First-principles data

DFT (PBEsol) gives a silicon atom occupying an arsenic lattice site (SiAs) in InAs (indium(III) arsenide) [I-4m2, #119] (under -3% of biaxial strain in the (001) plane, 1 in 16) a unit-cell edge length a of 4.175 angstrom, a c lattice constant of 6.276 angstrom, an avg. dopant–NN distance (4 neighbors) of 2.541 angstrom and a change in average atomic volume of -0.227 %.
SevenNet-0+D3(BJ) (machine-learned potential) gives BiI2LaO2 [P4mm, #99] a GH of 17.76 GPa, a Young's modulus (Voigt–Reuss–Hill average) of 44.93 GPa, a C11 of 86.14 GPa, a C12 of 31.11 GPa, a C13 of 15.22 GPa and a C33 of 31.89 GPa.